Crystal  System  Method  Remark  Mixing energy relative to isostructural PtSSe and PtTeSe sheets [meV per atom]
Pt₄TeS₃Se₄  two-dimensional structure  DFT-HSE06  doubtful: it includes the strain energy of another functional's geometry  -4.823
Pt2TeSSe2  sheet  PET-MAD-S 1.6 (machine-learned potential)  doubtful: the cell and its end members may not have kept one structure  -6.074